Simulation summary

formula  symmetry  system  functional  surface energy [J/m²]
NaTiAsCl(11-20) surface  R3m  7.0 Å thick film  DFT (LDA)  0.39